Sc₂LuMg₃N₃O₃ (space group C2/m, monoclinic) was studied in HISS, where its bulk modulus B0 equals 191 GPa.
Rh₃Pu (space group R3̄m, rhombohedral) was studied in DFT-r2SCAN (remark: doubtful: a missing or small moment may come from starting with too little spin, or none), where its N(E) within ~0.4 eV of EF equals 2.435 states/eV per atom.
The (110) surface plane of Cu₂Co (space group P2/m, monoclinic) (8.5 Å film) was studied in DFT-r2SCAN, where its workfunction equals 4.49 eV.
ordered Hf₀.₅Ti₀.₅Ag (space group Cmm2, orthorhombic) was studied in r²SCAN+SOC, where its calculated E_gap equals 0.00 eV.
A two-dimensional structure of PtHfSe₂Te₂ was studied in HSE03 (remark: doubtful), where its IP equals 5.21 eV.
In-site Ag in InAu₂PdCo (space group P3m1, trigonal) (1 in 6) was studied in HSEsol, where its N(E) within ~0.4 eV of EF equals 0.349 states/eV per atom, its total magnetization of the cell equals 0.019 μ_B and its largest local magnetic moment (spin contribution) equals 2.177 μ_B.
Zr₄Mg₃ (space group P6₃/m, hexagonal) was studied in DFT (LDA), where its N(E) within ~0.4 eV of EF equals 0.878 states/eV per atom.
Within DFT-PBEsol, a neutral Y vacancy (20-fold site) in Al₂CuY (space group C2/m, monoclinic) (36-atom cell) is found to have a N(E) within ~0.4 eV of EF of 0.549 states/eV per atom.